First-principles data

At the HSE level, NbCr2Se5S [Cm] shows a highest spin magnetic moment among all atomic sites of 3.081 μB.
At the r²SCAN level, MnGaSn [No. 139] (remark: doubtful; without LO-TO splitting) shows a highest-frequency Γ mode without LO–TO splitting of 215 cm⁻¹.